Calculated properties

- RhAl (CsCl prototype), Σ3 (111)[1-10] symmetric tilt grain boundary, Ge on Al site, area per solute atom of 0.61 nm²: RPBE (remark: not checked against measurements) segregation energy from a substitutional site in bulk RhAl (negative if bound) (most stable site) -0.75 eV